Calculated properties

ZnGaON (P3m1) by r2SCAN -> largest longitudinal piezoelectric stress coefficient e 1.10 C/m², largest longitudinal piezoelectric strain coefficient d 5.2 pC/N, largest longitudinal piezoelectric voltage coefficient g 55.9 mV m/N, largest piezoelectric shear coefficient of any cut 7.3 pC/N, hydrostatic piezoelectric coefficient 0.5 pC/N, largest coupling k² of a plate's longitudinal thickness vibration 4.4 %
LiAlSiS4 (I-4) by PBEsol -> largest longitudinal piezoelectric stress coefficient e 0.15 C/m², largest longitudinal piezoelectric strain coefficient d 4.7 pC/N, largest longitudinal piezoelectric voltage coefficient g 72.5 mV m/N, largest piezoelectric shear coefficient of any cut 11.1 pC/N, hydrostatic piezoelectric coefficient 0.0 pC/N, largest coupling k² of a plate's longitudinal thickness vibration 0.5 %